## amorphous 3:2:1 indium-gallium-zinc oxide, hydroxyl's O at interstitial H (charge +1)
LAK ΔSCF on r²SCAN geometries results
remark: a learned potential made the glass; some sites include a lasting rearrangement of the glass
scatter (1σ) of the core-level O 1s binding-energy shift (over 32 sites): 0.37 eV

## amorphous Ga2O3, hydroxyl's O at an O vacancy holding two H (charge +2)
HSE06 ΔSCF on r²SCAN geometries results
remark: a learned potential made the glass
scatter (1σ) of the core-level O 1s binding-energy shift (over 8 sites): 0.45 eV

## amorphous In-Ga-Zn oxide (In:Ga:Zn = 2:1:3), hydroxyl's O at interstitial H (charge -1; with two electrons trapped on metals)
HSE06 ΔSCF on r²SCAN geometries results
remark: a learned potential made the glass; most sites may ionize in a larger cell; some sites aren't minima in HSE06; most sites include a lasting rearrangement of the glass; most sites are probably less stable than at charge +1
scatter (1σ) of the core-level O 1s binding-energy shift (over 29 sites): 0.46 eV

## amorphous In-Ga-Zn oxide (In:Ga:Zn = 1:1:4), O atom (of those within 4 Å) whose 1s level changes most at interstitial H (charge -1)
HSE06 ΔSCF on r²SCAN geometries results
remark: not checked against measurements; a learned potential made the glass; some sites include a lasting rearrangement of the glass; most sites probably have a lower form
scatter (1σ) of the core-level O 1s binding-energy shift (over 24 sites): 0.51 eV

## non-crystalline Ga-Zn oxide of metal composition Ga:Zn = 1:2, hydroxyl's O at interstitial H (charge -1; with two electrons trapped on metals)
HSE06 ΔSCF on r²SCAN geometries results
remark: a learned potential made the glass; some sites may ionize in a larger cell; some sites aren't minima in HSE06; most sites include a lasting rearrangement of the glass; most sites are probably less stable than at charge +1
scatter (1σ) of the core-level O 1s binding-energy shift (over 32 sites): 0.57 eV